{"compound": "Al3Cu2Ni", "space_group": "No. 123", "method": "DFT (LDA)", "remark": "doubtful: it includes the strain energy of another functional's geometry", "enthalpy of formation [eV/atom]": -0.38}
{"compound": "MoNbN", "space_group": "No. 156", "method": "DFT (PBEsol)", "enthalpy of formation [eV/atom]": -0.61}
{"compound": "Ir2SbAsS2", "space_group": "No. 4", "method": "PET-OMat-S (machine-learned potential)", "enthalpy of formation [eV/atom]": -0.49}
{"compound": "CsLi2BiBr6", "space_group": "R-3", "method": "DFT (r2SCAN)", "enthalpy of formation [eV/atom]": -1.57}
{"compound": "Ga5FeRu4", "space_group": "No. 123", "method": "hybrid DFT (HSE06)", "remark": "doubtful: it includes the strain energy of another functional's geometry", "enthalpy of formation [eV/atom]": -0.35}
{"compound": "Au3Na2KP2", "space_group": "No. 166", "method": "hybrid DFT (HSE06)", "enthalpy of formation [eV/atom]": -0.47}
{"compound": "Rb2CaSn2Se4", "space_group": "C2/m", "method": "DFT (r2SCAN)", "enthalpy of formation [eV/atom]": -1.22}
{"compound": "PtCoIr2", "space_group": "No. 99", "method": "hybrid DFT (HSE06)", "remark": "doubtful: it includes the strain energy of another functional's geometry", "enthalpy of formation [eV/atom]": -0.08}
{"compound": "AlCrSe3", "space_group": "No. 11", "method": "rVV10", "enthalpy of formation [eV/atom]": -0.61}
{"compound": "Ti8Ta", "space_group": "I4/mmm", "method": "MS-PBEl", "remark": "doubtful: it includes the strain energy of another functional's geometry", "enthalpy of formation [eV/atom]": 0.08}
{"compound": "Cu3Pt5", "space_group": "No. 166", "method": "DFT (r2SCAN)", "enthalpy of formation [eV/atom]": -0.17}
{"compound": "HfNb2IrO8", "space_group": "Cmmm", "method": "DFT (r2SCAN)", "enthalpy of formation [eV/atom]": -2.61}
{"compound": "RuAgCsBr3Cl3", "space_group": "No. 1", "method": "DFT (PBEsol)", "enthalpy of formation [eV/atom]": -0.81}
{"compound": "Ti3Se", "space_group": "No. 63", "method": "hybrid DFT (HSE06)", "remark": "doubtful: it includes the strain energy of another functional's geometry", "enthalpy of formation [eV/atom]": -0.72}
{"compound": "NiRhTi2Sb2", "space_group": "No. 160", "method": "DFT (LDA)", "remark": "doubtful: it includes the strain energy of another functional's geometry", "enthalpy of formation [eV/atom]": -0.64}
{"compound": "Ag3CaSr", "space_group": "No. 63", "method": "PET-MAD-S 1.6 (machine-learned potential)", "enthalpy of formation [eV/atom]": -0.29}
{"compound": "ordered PbS0.5Se0.5", "space_group": "No. 8", "method": "MACE-MPA-0 (machine-learned potential)", "enthalpy of formation [eV/atom]": -0.56}
{"compound": "NiTi2", "space_group": "No. 227", "expt.": "formation enthalpy -20 kcal/mol, or -0.289 eV/atom (298 K)", "method": "r2SCAN+rVV10", "enthalpy of formation [eV/atom]": -0.29}
{"compound": "TcAg2I6", "space_group": "No. 148", "method": "rVV10", "enthalpy of formation [eV/atom]": -0.45}
{"compound": "Gd2S3", "space_group": "Pnma", "method": "hybrid DFT (HSE06)", "remark": "doubtful: it includes the strain energy of another functional's geometry", "enthalpy of formation [eV/atom]": -2.27}
{"compound": "TiTa2Sr3O9", "space_group": "No. 164", "method": "MACE-MPA-0 (machine-learned potential)", "enthalpy of formation [eV/atom]": -3.14}
{"compound": "Cu4Ag5", "space_group": "No. 139", "method": "MACE-MPA-0 (machine-learned potential)", "enthalpy of formation [eV/atom]": 0.04}
{"compound": "Ta3Te2Se4", "space_group": "No. 8", "method": "rVV10", "enthalpy of formation [eV/atom]": -0.57}
{"compound": "Ni2Co4Ir", "space_group": "No. 160", "method": "MACE-MPA-0 (machine-learned potential)", "enthalpy of formation [eV/atom]": 0.07}